Simulation summary

(100) RuCaAsF surface (P4/nmm), film thickness 12.1 Å
functional: GAM
remark: doubtful: it includes the strain energy of another functional's geometry
surface energy: 1.0 J/m²

(100) GaInYN3 surface (P21), film thickness 10.6 Å
functional: r2SCAN+SOC
remark: doubtful: it includes the strain energy of another functional's geometry
surface energy: 1.7 J/m²

(10-11) mu-Fe6Nb7 surface, film thickness 8.4 Å
functional: r2SCAN+rVV10
remark: doubtful: it includes the strain energy of another functional's geometry
surface energy: 3.0 J/m²

(110) Ag2Ta3 surface (I4/mmm), film thickness 9.5 Å
functional: HISS
remark: doubtful: it includes the strain energy of another functional's geometry
surface energy: 2.1 J/m²